According to rVV10, La₂SeF₂Cl₂ (R3̄m, no. 166) has an elastic constant C13 of 21.23 GPa, an elastic constant C33 of 35.72 GPa, an elastic constant C44 of 16.34 GPa and a Poisson's ratio (Hill average) of 0.279.

At the r2SCAN meta-GGA level, a (010)-oriented Mo₃CoNi₂Si₃ surface (Imm2, no. 44) (4.0 Å thin film) shows a mean distance to the nearest neighbour of 2.307 Å, a distance between the film's outermost nuclei of 2.425 Å and a shortest distance between two atoms of 2.284 Å.

At the HSE06 hybrid DFT level, SrCaY₄O₈ (F4̄3m, no. 216) shows a shear modulus (Hill average) of 47.20 GPa, a Young's modulus (Hill average) of 125.0 GPa, an energy of mixing from SrY2O4 and CaY2O4 in the Fd-3m structure of 2.281 meV/atom, a Poisson's ratio (Hill average) of 0.324, a longitudinal speed of sound in a polycrystal of 6.364 km/s and a transverse speed of sound in a polycrystal of 3.246 km/s.

According to DFT (PBEsol), a (010)-oriented Co₂Pt₄CuAl surface (Cm, no. 8) (6.8 Å thin film) has a net moment of 0.5 μB per atom.

At the PBEsol+DMFT level, the point defect Ni_{Nb} in fergusonite YNbO₄ (C2/c, no. 15) (site fraction 1/4) shows a largest lasting moment of a d shell in the paramagnet of 0.517 μB and a largest instantaneous moment of a d shell of 1.346 μB.

According to DFT (PBEsol), a neutral Te-on-S antisite (site 1 of 2) in Sn4S6SeTe (R3m) (24-atom cell) has a calculated gap between filled and empty levels of 0.000 eV.

According to r2SCAN meta-GGA, TaNb₆Mo₂ (C2/m, no. 12) has a volume of 17 Å³ per atom.

At the PBEsol+SOC level, the neutral point defect Va_{Ca} in LiCaN (P4₂/mmc, no. 131) (24 atoms per supercell) (remark: doubtful) shows a net spin moment of the cell of 2 μB.

At the HSE06 hybrid DFT level, the (100) surface of Zr2InAl (I-4m2) (10.4 Å film) shows a calculated band gap of 0.0 eV.

According to DFT (PBEsol), Y₄Au₂MgGa (C2/m, no. 12) has a volume of 23 Å³ per atom.

At the HSE06 hybrid DFT level, the (110) surface of CrFeSi (F-43m) (9.4 Å film) shows a work function of 4.4 eV.

At the HSE06 hybrid DFT level, a (100)-oriented slab of Ni₂AuGa (thickness: approx. 9 Å, indexing: ordered cell, substitution: Co for outermost Ni) shows a calculated band gap of 0.0 eV.